First-principles data

crystal & space group & case & theory & result \\
\hline
Fe3In & P63/mmc & spins up-up-down & r2SCAN meta-GGA & mean density of states in a window of roughly ±0.2 eV centred on E$_{F}$ 0.804 states/eV per atom; electron spin polarization in an energy window around E$_{F}$ 6.06 %; maximum local spin moment 2.771 Bohr magnetons \\
ordered Al$_{0.25}$Ga$_{0.75}$N & Amm2, No. 38 & using the AlIn$_{3}$N$_{4}$ cell parameters & DFT-LDA & electron effective mass 0.10 mₑ \\